{"compound": "amorphous Si77Ca23 oxide", "method": "r2SCAN+rVV10", "remark": "a learned potential made the glass", "material density [g/cm³]": 2.509, "tensile modulus [GPa]": 66.6, "average cation coordination number": 4.41, "average bond length [Å]": 1.859, "energy of formation [eV/atom]": -3.06}
{"compound": "(SiO₂)₀.₄₅₂(Al₂O₃)₀.₁₉(MgO)₀.₃₅₇ glass", "method": "a learned potential", "mass density ρm [g/cm³]": 2.636, "number of atoms per unit volume [atoms/nm³]": 78.69, "average cation coordination number": 4.319}
{"compound": "(Nb₂O₅)₀.₇₈₆(TiO₂)₀.₂₁₄ glass", "method": "r2SCAN+rVV10", "remark": "a learned potential made the glass", "average cation coordination number": 5.53, "average bond length [Å]": 1.954, "energy of formation [eV/atom]": -2.88}
{"compound": "Ge₄₀Si₆Sb₁₄Se₂₀.₄S₁₉.₆ glass", "method": "DFT-HSE06", "remark": "a learned potential made the glass", "calculated electronic band gap ignoring tail states [eV]": 1.54}
{"compound": "amorphous Hf69Al31 oxide", "method": "DFT-r2SCAN", "remark": "a learned potential made the glass", "low-frequency dielectric constant": 15.8}
{"compound": "amorphous Ge19Se49S32", "method": "r2SCAN+rVV10", "remark": "a learned potential made the glass", "material density [g/cm³]": 3.523, "tensile modulus [GPa]": 11.9, "⟨CN⟩": 2.38, "average bond length [Å]": 2.296, "energy of formation [eV/atom]": -0.0996}
{"compound": "amorphous Si82Al18 oxide", "method": "a learned potential", "mass density ρm [g/cm³]": 2.248, "number of atoms per unit volume [atoms/nm³]": 67.42, "average cation coordination number": 4.015}
{"compound": "Ge₇As₁₅Se₇₈ glass", "method": "r2SCAN+rVV10", "remark": "a learned potential made the glass", "material density [g/cm³]": 4.244, "tensile modulus [GPa]": 14.0, "⟨CN⟩": 2.29, "average bond length [Å]": 2.392, "energy of formation [eV/atom]": -0.0183}
{"compound": "amorphous Sb10Se90", "method": "r2SCAN+rVV10", "remark": "a learned potential made the glass", "⟨CN⟩": 2.14, "energy of formation [eV/atom]": 0.0393}
{"compound": "amorphous Si41La39Al20 oxide", "method": "DFT-HSE06", "remark": "a learned potential made the glass", "calculated electronic band gap taking tail states into account [eV]": 5.66}
{"compound": "amorphous Hf70Ba18Ti12 oxide", "method": "r2SCAN+rVV10", "remark": "a learned potential made the glass", "material density [g/cm³]": 7.839, "tensile modulus [GPa]": 103, "average cation coordination number": 6.44, "average bond length [Å]": 2.249, "energy of formation [eV/atom]": -3.63}
{"compound": "Ge₄₆Te₄₁Se₁₃ glass", "method": "r2SCAN+rVV10", "remark": "a learned potential made the glass", "material density [g/cm³]": 5.298, "tensile modulus [GPa]": 25.9, "⟨CN⟩": 2.93, "average bond length [Å]": 2.661, "energy of formation [eV/atom]": 0.0136}
{"compound": "(SnO₂)₀.₈₃(Ga₂O₃)₀.₀₈₈(In₂O₃)₀.₀₈₂ glass", "method": "DFT-r2SCAN", "remark": "a learned potential made the glass", "low-frequency dielectric constant": 14.1}
{"compound": "(SiO₂)₀.₆₄₃(P₂O₅)₀.₁₇(TiO₂)₀.₁₈₇ glass", "method": "r2SCAN with HSE06's shift", "remark": "a learned potential made the glass", "calculated Eg (Tauc) [eV]": 4.54, "refractive index n at λ = 633 nm": 1.613}
{"compound": "amorphous Ta32Ti31Al27Si10 oxide", "method": "r2SCAN with HSE06's shift", "remark": "a learned potential made the glass", "calculated Eg (Tauc) [eV]": 4.26, "refractive index n at λ = 633 nm": 2.027}
{"compound": "(HfO₂)₀.₃₅₈(Ta₂O₅)₀.₁₇₉(TiO₂)₀.₃₁₈(Nb₂O₅)₀.₁₄₆ glass", "method": "r2SCAN+rVV10", "remark": "a learned potential made the glass", "material density [g/cm³]": 6.511, "tensile modulus [GPa]": 107, "average cation coordination number": 5.86, "average bond length [Å]": 2.005, "energy of formation [eV/atom]": -3.21}